DFT results

At the RPBE on rescaled r2SCAN geometries level, a free-standing (001) slab, 0.57 nm thick, of tetragonal TaP (No. 109) (4 atomic layers, unlike faces with the top one Ta-terminated, with 9 F atoms/nm² adsorbed in an ordered layer on the top face) shows an electronic density of states D(EF) per atom of the conducting material of 0.562 states/(eV atom).
At the RPBE on rescaled r2SCAN geometries level, a free-standing (111) slab, 1.16 nm thick, of tetragonal TiAl (No. 123) (indices of the four-atom cell, 5 atomic layers) shows a density of states at the Fermi level of 0.829 states/(eV atom).
According to r2SCAN on PBEsol geometries, Cr randomly substituted for W in cubic W (No. 229) (25.0 per 100 lattice sites) has a density of states at the Fermi level of 0.51 states/(eV atom).
At the PBEsol + non-self-consistent spin-orbit coupling on rescaled r2SCAN geometries level, a free-standing (001) slab, 2.14 nm thick, of tetragonal Ru2Al3 (No. 139) (15 atomic layers, both faces Al-terminated and cut 1.26 Å above the next Ru layer) shows a density of states at the Fermi level of 0.222 states/(eV atom).